Simulation summary

Formula, Case, Theory, Remark, Thermochemical threshold energy at 0 K [eV]
the gas-phase dissociative electron attachment e⁻ + TiCl3(hmds) → TiCl2(hmds) + Cl⁻, hmds: bis(trimethylsilyl)amido, B2GP-PLYP-D3(BJ)//ωB97X-D3(BJ), not checked against measurements, 0.66
gas-phase dissociative ionization e⁻ + CoEt(CO)4 → CoEt(CO)3⁺ + CO + 2 e⁻, -, B2GP-PLYP-D3(BJ)//ωB97X-D3(BJ), not checked against measurements; the double hybrid and the other functionals disagree; spin-contaminated, 9.75
gas-phase dissociative ionization e⁻ + Zr(SiH3)(NMe2)3 → Zr(SiH3)(NMe2)2⁺ + NMe2 + 2 e⁻, -, r2SCAN-D4//ωB97X-D3(BJ), not checked against measurements, 9.56
gas-phase dissociative ionization e⁻ + CoCp(C4H6) → Co(C4H6)⁺ + Cp + 2 e⁻, ligand: butadiene, B2GP-PLYP-D3(BJ)//ωB97X-D3(BJ), not checked against measurements, 11.22
gas-phase ion-pair formation e⁻ + SeMe(NiPr2) → SeMe⁻ + NiPr2⁺ (rearranged) + e⁻, -, B2GP-PLYP-D3(BJ)//ωB97X-D3(BJ), not checked against measurements, 4.90
gas-phase dissociative ionization e⁻ + Mo(NMe2) → Mo + NMe2⁺ (rearranged) + 2 e⁻, -, r2SCAN-D4//ωB97X-D3(BJ), not checked against measurements, 8.06
gas-phase dissociative electron attachment e⁻ + SeMe(NEt2) → Se(NEt2)⁻ + CH3, -, ωB97M-V//ωB97X-D3(BJ), not checked against measurements, 0.73
gas-phase dissociative electron attachment e⁻ + MoO2H(iPr-amd) → Mo(O)H(iPr-amd)⁻ + O, "iPr-amd: N,N'-diisopropylacetamidinato", r2SCAN-D4//ωB97X-D3(BJ), not checked against measurements, 5.95
gas-phase dissociative ionization e⁻ + Y(SMe)3 → Y(SMe)2 + SMe⁺ (rearranged) + 2 e⁻, -, B2GP-PLYP-D3(BJ)//ωB97X-D3(BJ), not checked against measurements, 11.80
gas-phase dissociative ionization e⁻ + MgCp(OSiMe3) → Mg(OSiMe3) + Cp⁺ + 2 e⁻, -, r2SCAN-D4//ωB97X-D3(BJ), not checked against measurements, 11.60
the gas-phase ion-pair formation e⁻ + GaMe(NEt2) → GaMe⁺ + NEt2⁻ + e⁻, -, CCSD(T)//ωB97X-D3(BJ), not checked against measurements, 8.74
the gas-phase ion-pair formation e⁻ + LaH(OEt)2 → LaH(OEt)⁺ + OEt⁻ + e⁻, -, r2SCAN-D4//ωB97X-D3(BJ), not checked against measurements, 8.13
gas-phase dissociative electron attachment e⁻ + TeMe(NiPr2) → TeMe⁻ + NiPr2, -, PBE0-D3(BJ)//ωB97X-D3(BJ), not checked against measurements, 0.03
dissociative electron capture by gaseous CoCl(CO)3 to give Co(CO)3⁻ and atomic chlorine, -, CCSD(T)//ωB97X-D3(BJ), not checked against measurements; a large triples correction; a ground state's spin is unsure, 1.27
the gas-phase dissociative electron attachment e⁻ + Se(NH2)(NHtBu) → Se(NHtBu) + NH2⁻, -, CCSD(T)//ωB97X-D3(BJ), not checked against measurements, 1.52
gas-phase dissociative electron attachment e⁻ + AlMe2(NC4H8) → AlMe2 + NC4H8⁻, ligand: pyrrolidino, PBE0-D3(BJ)//ωB97X-D3(BJ), not checked against measurements, 3.38